At the HSE06 level, a (010)-oriented NbVO<sub>4</sub> surface in Pbcn, no. 60 (thickness t = 11.5 Å) shows an electron affinity of 4.08 eV.